DFT results

| Formula | Symmetry | System | Functional | Remark | EA [eV] | observed |
|---|---|---|---|---|---|---|
| Fe1 Nb2 O6 | #12 | (001) surface, 11.9 Å film | HISS | - | 1.87 | - |
| S4 Sn1 Zr1 | #4 | (100) surface, 6.2 Å film | r2SCAN | - | 5.08 | - |
| CuPt-ordered In$_2$PAs | - | (11$\bar{2}$0) surface, 6.3 Å film | r2SCAN | - | 4.45 | - |
| Ag2 Br1 Cl1 | #42 | (010) surface, 5.9 Å film | MGGAC | - | 3.66 | - |
| Al1 Ga2 Sb3 | #36 | (100) surface, 6.5 Å film | HSE06 | - | 4.20 | - |
| K2 Pd1 S2 | #71 | (100) surface, 7.2 Å film | PBEsol | - | 2.50 | - |
| Cl6 Mn1 Sn1 Tl2 | #148 | (11$\bar{2}$0) surface, 11.1 Å film | HSE06 | not the ground state | 2.83 | - |
| Bi2 O2 S1 | #58 | (001) surface, 7.6 Å film | r2SCAN | - | 3.13 | - |
| Cl1 Gd1 O1 | #129 | (100) surface, 5.8 Å film | PBEsol+SOC | - | 3.19 | - |
| Al3 As1 Sb2 | #119 | (100) surface, 10.6 Å film | r2SCAN+rVV10 | - | 4.36 | - |
| Br2 Fr5 I3 | #12 | (110) surface, 20.3 Å film | PBEsol | - | 1.88 | - |
| pyrite-type PbO$_2$ | - | (110) surface, 3.8 Å film | r2SCAN | - | 6.37 | - |
| lapieite (CuNiSbS$_3$) | - | (010) surface, 11.1 Å film | optB86b-vdW | - | 5.13 | - |
| Cu1 Mg1 P1 | #129 | (001) surface, 12.2 Å film | sX-LDA | - | 3.08 | - |
| Ag2 Ba2 Se5 Th1 | #12 | (010) surface, 8.7 Å film | PBEsol | - | 3.32 | - |
| Cd1 Te1 | #61 | (010) surface, 13.8 Å film | r2SCAN | - | 3.78 | Cd1 Te1 (F-43m): electron affinity 4.28 eV (p-type) |
| Ga2 S1 Se1 | #160 | ultrathin sheet, 2 layers | rev-vdW-DF2 | doubtful | 4.05 | - |
| Al1 As2 B3 P2 | #156 | (11$\bar{2}$0) surface, 8.4 Å film | r2SCAN | - | 4.48 | - |
| Ba1 Mg1 O2 | #129 | (100) surface, 5.9 Å film | HSE06 | - | 1.24 | - |
| Ge2 Sn1 | #141 | (001) surface, 4.5 Å film, hydrogen-capped | HISS | doubtful: this k-mesh is coarse for a metal | 2.51 | - |
| Br3 La1 | - | (0001)-cut slab, about 11 Å thick, with I for the outermost Br | HSEsol | - | 2.93 | - |
| Ca1 O3 Ti1 | #148 | (10$\bar{1}$1) surface, 17.4 Å film | r2SCAN | - | 1.16 | - |
| KCuTe | - | (11-20) film, about 11 Å thick (on the ordered crystal's own axes), with Cs for the outermost K | TASK | - | 0.56 | - |
| Hf1 S8 Ti1 Zr2 | #6 | ultrathin sheet, 2 layers | optB88-vdW | - | 5.89 | - |